First-principles data

According to r2SCAN, a neutral S vacancy defect in NaAg$_3$S$_2$ (Fd-3m, no. 227) (24-atom cell, chemical potentials of the pure elements) has a ΔE$_f$ of 2.04 eV. According to PBEsol, a neutral H interstitial in Rh (Fm-3m) (27-atom cell, from the pure elements) has a ΔE$_f$ of 0.10 eV. According to PBEsol, a neutral Se interstitial in Pb4SSe3 (P4/mmm) (32-atom cell, from the pure elements) has a ΔE$_f$ of 1.52 eV. At the r2SCAN+SOC level, a neutral vanadium vacancy defect (site 3 of 4) in ZrTa$_3$V$_8$ (P3m1, no. 156) (36-atom cell, chemical potentials of the pure elements) (remark: doubtful: it includes the strain energy of another functional's geometry) shows a ΔE$_f$ of 2.56 eV. According to PBEsol, a neutral Sc vacancy defect (6-fold site) in CaMgSc$_4$O$_8$ (R3m, no. 160) (28-atom cell, chemical potentials of the pure elements) has a ΔE$_f$ of 13.03 eV. According to SCAN+rVV10, a neutral P vacancy defect (site 3 of 3) in In$_5$P$_3$AsSb (Cm, no. 8) (30-atom cell, chemical potentials of the pure elements) (remark: doubtful: it includes the strain energy of another functional's geometry) has a ΔE$_f$ of 2.73 eV. According to mBEEF, a neutral Al vacancy in MgIrRhAl (F-43m) (32-atom cell, from the pure elements) (remark: doubtful: it includes the strain energy of another functional's geometry) has a ΔE$_f$ of 5.89 eV. At the GAM level, a neutral Co-on-As antisite in CoAsO4 (Pnc2) (48-atom cell, from the pure elements) (remark: doubtful: it includes the strain energy of another functional's geometry) shows a ΔE$_f$ of 1.74 eV. At the PET-MAD-S 1.6 (machine-learned potential) level, a neutral Se vacancy defect in a sheet of WMoS$_3$Se (36-atom cell, chemical potentials of the pure elements) shows a ΔE$_f$ of 2.54 eV. According to rVV10, a neutral H interstitial in HgO (C2/c) (36-atom cell, Hg-rich) has a ΔE$_f$ of -0.20 eV. At the LDA level, a neutral Ag vacancy defect in AgCu$_2$Al$_4$ (R-3m, no. 166) (28-atom cell, chemical potentials of the pure elements) (remark: doubtful: it includes the strain energy of another functional's geometry) shows a ΔE$_f$ of 1.19 eV. According to r2SCAN+D3(BJ)-ATM, a neutral Ru-on-Rh antisite defect in YRuRh$_2$C (P4/mmm, no. 123) (30-atom cell, chemical potentials of the pure elements) has a ΔE$_f$ of 0.40 eV. At the r2SCAN level, a neutral Se vacancy defect (site 2 of 3) in ordered BaSe$_{1.5}$S$_{0.5}$ (P1, no. 1) (36-atom cell, chemical potentials of the pure elements) shows a ΔE$_f$ of 0.79 eV. According to r2SCAN+rVV10, a neutral S-on-Sn antisite in TiSnS2Se2 (P-3m1) (54-atom cell, from the pure elements) (remark: doubtful: it includes the strain energy of another functional's geometry) has a ΔE$_f$ of 2.11 eV. At the PET-OMat-S (machine-learned potential) level, a neutral Sn vacancy (site 1 of 5) in Sn5Ge11 (P1) (48-atom cell, Ge-rich) shows a ΔE$_f$ of 0.32 eV. According to r2SCAN+rVV10, a neutral Cu vacancy defect (site 2 of 3) in RhPd$_4$Cu$_5$ (P4/mmm, no. 123) (40-atom cell, chemical potentials of the pure elements) (remark: doubtful: it includes the strain energy of another functional's geometry) has a ΔE$_f$ of 1.40 eV.